| formula | symmetry | system | functional | remark | result |
|---|---|---|---|---|---|
| hafnium niobium tantalum silicide HfNbTa₂Si₂ | Amm2 | under 6 GPa | LDA | - | density of states within about 0.2 eV of the Fermi level 0.653 states/eV per atom |
| Pb2CeWS6 | P4/mmm | - | PBEsol | doubtful | density of states within about 0.2 eV of the Fermi level 0.730 states/eV per atom; largest spin moment on one atom 0.382 μB |
| RuIrCu2Al5 | Pmm2 | - | PBEsol | - | density of states within about 0.2 eV of the Fermi level 0.662 states/eV per atom; spin polarisation near the Fermi level -19.31 %; largest spin moment on one atom 0.531 μB |
| ZrNbSrBaO₆ | Pmmm | lattice parameters set to BaSrNbTiO₆ values | PBEsol | - | density of states within about 0.2 eV of the Fermi level 0.209 states/eV per atom |